{"formula": "Cd(IO3)2", "sg": "P3", "xc": "r²SCAN", "magnetization M [μB per atom]": 0.00}
{"formula": "Mg3CAs", "sg": "Pm-3m, #221", "xc": "GGA-PBE", "magnetization M [μB per atom]": 0.00}
{"formula": "PbVO4", "sg": "P-3, #147", "xc": "r²SCAN", "magnetization M [μB per atom]": 0.00}
{"formula": "ScZr3In2N2", "sg": "P3m1, #156", "xc": "r²SCAN", "magnetization M [μB per atom]": 0.00}
{"formula": "KNaSe2S", "sg": "P21", "xc": "r²SCAN+rVV10", "magnetization M [μB per atom]": 0.00}
{"formula": "Ba3Ge2C6H3", "sg": "P3m1, #156", "xc": "r²SCAN", "magnetization M [μB per atom]": 0.00}
{"formula": "lead bromide iodide (PbIBr)", "sg": "Pnma, #62", "xc": "r²SCAN+rVV10", "magnetization M [μB per atom]": 0.00}
{"formula": "Sn2TeI2", "sg": "R-3m, #166", "xc": "r²SCAN+rVV10", "magnetization M [μB per atom]": 0.00}
{"formula": "tantalum trisulfide (TaS3)", "sg": "P-1, #2", "xc": "r²SCAN+rVV10", "magnetization M [μB per atom]": 0.00}
{"formula": "BaEu2SiO5", "sg": "I4/mcm, #140", "xc": "r²SCAN", "magnetization M [μB per atom]": 1.56}
{"formula": "Mo2Ag5Zn13", "sg": "R-3m, #166", "xc": "r²SCAN", "magnetization M [μB per atom]": 0.00}
{"formula": "indium(I) bromide (InBr)", "sg": "Cmcm, #63", "xc": "vdW-DF-cx", "magnetization M [μB per atom]": 0.00}
{"formula": "VS3", "sg": "P21/m, #11", "xc": "r²SCAN", "magnetization M [μB per atom]": 0.00}
{"formula": "Li3Sr2Cl7", "sg": "C2/m", "xc": "GGA-PBEsol", "magnetization M [μB per atom]": 0.00}
{"formula": "lithium iron(III) oxide (LiFeO2)", "sg": "Fd-3m, #227", "xc": "HSE", "magnetization M [μB per atom]": 1.25}
{"formula": "LiTiBO4", "sg": "I-4", "xc": "r²SCAN", "magnetization M [μB per atom]": 0.00}
{"formula": "Cs3BaSbTe", "sg": "P3m1, #156", "xc": "r²SCAN+rVV10", "magnetization M [μB per atom]": 0.00}
{"formula": "KHTeO3", "sg": "P21, #4", "xc": "r²SCAN+rVV10", "magnetization M [μB per atom]": 0.00}
{"formula": "thallium tellurite (Tl2TeO3)", "sg": "Pna21, #33", "xc": "r²SCAN+rVV10", "magnetization M [μB per atom]": 0.00}
{"formula": "Li4AgI", "sg": "R-3m, #166", "xc": "optB86b-vdW", "magnetization M [μB per atom]": 0.00}
{"formula": "MgSb2Po2I4", "sg": "P3m1, #156", "xc": "HSE06+D3", "magnetization M [μB per atom]": 0.00}
{"formula": "GaSn8Ge", "sg": "I-4, #82", "xc": "r²SCAN", "magnetization M [μB per atom]": 0.00}
{"formula": "niobium trisulfide (NbS3)", "sg": "P21/m, #11", "xc": "r²SCAN+rVV10", "magnetization M [μB per atom]": 0.00}
{"formula": "LaRuN2", "sg": "P4/mmm", "xc": "GGA-PBEsol", "magnetization M [μB per atom]": 0.00}